Simulation summary

HfO2, slab model of the (100) surface, slab thickness of about 8 Å
functional: HSE06@PBE
conduction band minimum below the vacuum level: 2.52 eV